* α-cristobalite SiO$_2$(101) slab terminated by 4.9 single Si–OH groups per nm² of surface, etch step (*O)SiF3 + HF(g) → *OH + SiF4(g) (HF breaking the last Si-O back bond), 1.63 nm² slab model: transition-state theory on r2SCAN+rVV10 (remark: this method missed its lab check on barriers) base-10 logarithm of the reaction rate in s⁻¹ per unoccupied site, starting from the gaseous reactant at 1 Torr and 25 °C -6.6, base-10 logarithm of the reaction rate in s⁻¹ per unoccupied site, starting from the gaseous reactant at 1 Torr and 250 °C -2.9, base-10 logarithm of the reaction rate in s⁻¹ per unoccupied site, starting from the gaseous reactant at 1 Torr and 600 °C -0.8, log base 10 of the per-second reaction rate constant of the adsorbed species at 25 °C -6.6, log base 10 of the per-second reaction rate constant of the adsorbed species at 250 °C 1.5, log base 10 of the per-second reaction rate constant of the adsorbed species at 600 °C 5.8
* low-density amorphous structure of InGaZnO$_4$ at 4.75 grams per cubic centimetre, Zn atom (bonded to 4 O at 1.96 to 2.10 Å), quenched sample no. 2, free of defects: HSE06 on r2SCAN geometries (remark: such values missed their lab check; a learned potential made the glass) nuclear quadrupole coupling constant C_Q of ⁶⁷Zn -18.8 MHz
* a-InGaO (In:Ga = 1:1), In atom (bonded to 7 O; to 6 O without the defect; 2.94 Å from the defect) at interstitial H (charge -1; as a hydroxyl; nearest metals Ga at 2.3 Å, In at 2.5 Å, In at 2.7 Å, In at 2.7 Å and In at 2.9 Å): HSE06 on r2SCAN geometries (remark: such values missed their lab check, which had only other elements; a learned potential made the glass; metals trap two of the electrons, and in HSE06 such forms are almost never as stable as charge +1) C_Q (e²qQ/h) of ¹¹⁵In 250 MHz
* titanium at the Σ5 (310)[001] symmetric tilt grain boundary in bcc molybdenum, solute coverage of one atom per 0.78 nm²: PBEsol (remark: the same calculation in r2SCAN missed its lab check) solute segregation energy to the lowest-energy site from a substitutional site in bulk Mo (negative if bound) 0.12 eV
* bare Ru(0001) surface, reaction RuO4 → RuO3* + O* at a full inhibitor layer of thiophene (bound by thiophene → C4H4S*; 2.5 per nm²), A = 1.57 nm², P = 10 Pa: transition-state theory on r2SCAN+rVV10 (remark: not checked against measurements; an unconfirmed saddle; other bonds change too; with estimated vibrations) log10 of the rate constant of the reverse reaction in s⁻¹ at 250 °C 4.0
* the aqueous cleavage of the Hf-O bond of Hf(OH)3-OSi(OH)3 (a cluster model of a silicate of Hf) by HF with H3O⁺, 3 further explicit waters, etchant at 1 mol/L, its parts already together, a path on which the metal first binds the new group: ωB97M-V/C-PCM//B3LYP-D4 (remark: this method missed its lab check; the metal has fewer neighbors than in many solids, so may react far more easily than its film; the metal may hold too few waters; ωB97M-V's barriers on metals are below measured ones; forms with a further bridge, which can be much lower, were left out) ΔG‡ at 25 °C (maximum rise in G from the reactants or any prior minimum) 76.8 kJ/mol, log10 of the Eyring rate constant per bond (s⁻¹) at 25 °C and 1 M preassociated etchant -0.7
* HfO$_2$(001) (monoclinic phase, bare surface), etch step *HfBr2 + HBr(g) → *HfBr2-Br + H (on 1 O) (HBr splitting its H-Br bond; once the site has reacted with 2 HBr), A = 1.06 nm² per surface cell: RPBE//r2SCAN+rVV10 (remark: not checked against measurements; other bonds change too; the product isn't quite the equation's; the surface is metastable, as it has a lower form) reaction energy ΔE$_r$ from the isolated reactants to the product -0.64 eV
* Si, (In$_\text{Si}$ + In$_\text{Si}$) complex, charge 0, atom: In with 3 Si at 2.49 to 2.50 Å and 1 In at 3.00 Å, part of the defect: r2SCAN ΔSCF (remark: such values missed their lab check, which had only other elements; one k-point can split like atoms by about 0.3 eV) initial-state term of ΔE$_B$(In 3d) (reference: In on the Si site, defect charge -1) 1.05 eV
* 4H-SiC [P6$_3$mc], (N$_\text{i}$ + H$_\text{i}$) complex, spin magnetic moments of 1 and 0 μB in charge states +1 and 0, respectively: r²SCAN generalised configuration coordinate offset ΔQ between the +1 and 0 charge states 0.66 amu^½ Å, largest atom displacement on changing charge state, +1/0 0.05 angstrom
* amorphous In2O3, In atom (bonded to 5 O; 2.63 Å from the defect) at interstitial H (charge +1; as a hydroxyl; nearest metals In at 2.6 Å, In at 2.6 Å, In at 2.6 Å, In at 3.1 Å and In at 3.5 Å): r²SCAN (remark: not checked against measurements; a learned potential made the glass; without the cell's charged background, about 0.2 eV higher per unit of positive charge; with the core hole its sign may differ) initial-state In 1s binding energy relative to the average for indium in the defect-free film 0.23 eV, initial-state In 1s core-level shift (CLS) from the same atom's binding energy in the pristine structure 0.33 eV